First-principles data

Calculations on the gas-phase reaction ScPhCl2 → ScCl2 + Ph with a collision-limit estimate on ωB97M(2)//PBE0-D3(BJ) (remark: not checked against measurements) yield a log10(k∞,max/s⁻¹) at 200 °C of -19.2, a log10(k∞,max/s⁻¹) at 300 °C of -12.6 and a log10(k∞,max/s⁻¹) at 400 °C of -8.0.

Calculations on cleavage fracture on (110) planes in TaC (tantalum monocarbide) [Fm-3m] (cleaved between atomic layers 1.58 Å apart, each surface terminated by both Ta and C) with DFT (r2SCAN) (remark: r2SCAN probably overstates the clean faces' magnetism) yield a decohesion energy without relaxation at a separation of 0.15 Å beyond the equilibrium interplanar spacing of 0.232 J m⁻², a decohesion energy without relaxation at a separation of 0.3 Å beyond the equilibrium interplanar spacing of 0.793 J m⁻², a decohesion energy without relaxation at a separation of 0.45 Å beyond the equilibrium interplanar spacing of 1.528 J m⁻², a decohesion energy without relaxation at a separation of 0.56 Å beyond the equilibrium interplanar spacing of 2.110 J m⁻², a decohesion energy without relaxation at a separation of 0.6 Å beyond the equilibrium interplanar spacing of 2.324 J m⁻² and a decohesion energy without relaxation at a separation of 0.8 Å beyond the equilibrium interplanar spacing of 3.355 J m⁻².

Calculations on Si-N bond scission by aqueous HF in SiF<sub>3</sub>-NH<sub>2</sub> (a model cluster for Si3N4) (3 extra explicit H2O, [etchant] = 1 M, associative pathway) with DLPNO-CCSD(T)/CBS//B3LYP-D4 plus ωB97M-V/SMD solvation (remark: this method missed its lab check) yield a Gibbs energy of the fourth transition state relative to the separated reactants (Si-N breaks and 3 H transfers, 25 °C) of 3.9 kJ/mol and a free energy of the product complex with respect to the isolated reactants at 25 °C of -92.4 kJ mol⁻¹.

Calculations on the reaction SiICH2CHCH2* → SiCH2CHCH2* + I* on Si-terminated NiSi2(111) with r2SCAN+rVV10//rev-vdW-DF2 (remark: the same calculation in rev-vdW-DF2 missed its lab check) yield an E<sub>a</sub> from the adsorbed reactant of 0.24 eV.

With B2GP-PLYP-D3(BJ)//ωB97X-D3(BJ), we obtain for the gas-phase dissociative ionization e⁻ + GeBr4 → GeBr3 + Br⁺ + 2 e⁻ (remark: not checked against measurements) a thermochemical reaction threshold ΔE(0 K) of 14.74 eV.

Calculations on an N atom (in C4H12NSi; bonded to 2 C and Si; accepting an H bond from O) of reacted SiH2(NEt2)2 (split into C4H12NSi (on O) and C4H10N (on Si)) on surface of dried amorphous SiO<sub>2</sub>, with exposed Si atoms under strain and 1.4 free OH per square nanometre (surface concentration Γ = 0.69 nm⁻²) with r2SCAN ΔSCF on r2SCAN+rVV10 geometries (remark: not checked against measurements; one small patch, and a learned potential made the glass; the surface is metastable, as it has a lower form; other products may be lower) yield a core-level N 1s binding-energy shift (relative to N bonded to 2 C and Si in gaseous SiH2(NEt2)2) of 0.64 eV, an initial-state part of the N 1s shift (relative to N bonded to 2 C and Si in gaseous SiH2(NEt2)2) of 1.29 eV and a final-state (screening) part of the N 1s shift (relative to N bonded to 2 C and Si in gaseous SiH2(NEt2)2) of -0.65 eV.

Calculations on sodium in an interstitial position in HfZrO<sub>4</sub> (hafnium zirconate) [P-1] (ordered alloy, chemical potentials referenced to the elemental phases) with r2SCAN with HSE06 band edges (remark: a lower state may be missing; not checked against measurements) yield an energy of defect formation with the Fermi level at the gap centre of 0.86 eV and an equilibrium charge state for a mid-gap Fermi level of 1 e.

Calculations on CH2NH2 adsorbed on Al/Rh-terminated RhAl(110) with RPBE//rev-vdW-DF2 (remark: the same calculation in rev-vdW-DF2 missed its lab check) yield a formation energy relative to CH<sub>4</sub>(g), NH<sub>3</sub>(g) and H<sub>2</sub>(g) of 1.44 eV.

Calculations on the gas-phase dissociation SiMeI → SiMe + I with CCSD(T)//ωB97X-D3(BJ) (remark: not checked against measurements) yield a D_0 of 3.01 eV.

With PBEsol on HSE06 geometries, we obtain for substitutional lithium on the hafnium site in baddeleyite-type hafnium dioxide (charge -2, spin 1/2, about C1 symmetry, nucleus: Hf with 7 O at 2.04 to 2.26 Å, 4.76 Å from the atom with the most spin) (remark: this charge is never the stable one) a Voronoi atomic spin population ρ of 0.001 electrons.

With PBEsol on rescaled r2SCAN geometries, we obtain for bromine in an interstitial position in Mo (molybdenum) [Im-3m] (minimum-energy position, for HBr decomposing to dissolved Br and free H<sub>2</sub>) (remark: not checked against measurements; the small cell strains the interstitial, raising its energy) an energy of solution ΔE<sub>sol</sub> (ZPE not included) of 8.57 eV and a dissolution energy with r2SCAN zero-point correction of 8.59 eV.

Calculations on an In atom (bonded to 6 O at 2.12 to 2.48 Å) in amorphous In-Zn mixed oxide with a molar In-to-Zn ratio of 5:1 (quenched structure 1, no defects) with r2SCAN with semicore states (remark: such values missed their lab check, which had only other elements; a learned potential made the glass) yield a ¹¹⁵In quadrupole coupling C_Q (eQV_zz/h) of 240 MHz.

Calculations on interstitial H near the SiO<sub>2</sub>/Si<sub>0.5</sub>Ge<sub>0.5</sub>(001) interface, with the Si<sub>0.5</sub>Ge<sub>0.5</sub> strained to Si (depth of 5.6 Å in amorphous SiO<sub>2</sub> from interface 1, 1 O neighbor(s) in charge state +1, 1 Si neighbor(s) in charge state -1) with hybrid DFT (HSE06) (remark: one site in one model; its depth differs with its charge; this method missed its lab check) yield a U_eff (q = 0) of -1.31 eV.

With DFT (r2SCAN), we obtain for an N vacancy near the interface of Al2O3 on GaN(0001) (6.2 Å into the GaN from interface 2, the N face, (000-1), of GaN against Al2O3, at a site bonded to 4 Ga, Fermi level at the VBM of GaN, against N2 molecules) (remark: one site in one model; not checked against measurements) a ΔE<sub>f</sub>, charge state +3 of 2.19 eV, a ΔE<sub>f</sub>, charge state +2 of 2.04 eV, a ΔE<sub>f</sub>, charge state +1 of 1.88 eV, a ΔE<sub>f</sub>, charge state 0 of 4.22 eV and a ΔE<sub>f</sub>, charge state -1 of 6.74 eV.

Calculations on the gas-phase reaction Y(tBu)3 → Y(tBu)2 + tBu with r2SCAN-D4//PBE0-D3(BJ) (remark: not checked against measurements) yield a bond dissociation enthalpy at 298 K of 211.5 kJ mol⁻¹.

Calculations on a Ge dangling bond (backed by three Ge) near the interface of SiO2 on Ge(001) (0.7 Å into the Ge from interface 1, total charge 0, reaction: Ge• + HF → Ge-F + H) with DFT (r2SCAN) (remark: one path at one site in one model; the released atom ends up bonded, not free; an end point may not be fully relaxed; only H's modes are counted; not checked against measurements) yield a ZPE correction to the forward barrier (H) of -0.197 eV, a zero-point energy contribution to the forward reaction barrier for deuterium of -0.139 eV, a ZPE correction to the reverse activation energy (H) of -0.099 eV, a zero-point vibrational energy correction to the reverse activation barrier, deuterium isotope of -0.070 eV, a reaction ZPE change, products minus reactants, with ¹H of -0.098 eV and a ZPE correction to ΔE<sub>rxn</sub> with D in place of H of -0.069 eV.